formula; symmetry; system; method; density of states within about 0.2 eV of the Fermi level [states/eV per atom]; mean Fermi velocity [10⁵ m/s]
cubic rubidium; Im-3m; under biaxial strain of -0.8% in the (001) plane; WC; 0.890; 7.330
AlB2-type tantalum diboride; P6/mmm; under biaxial strain of -2% in the (11-20) plane; WC; 0.305; 9.138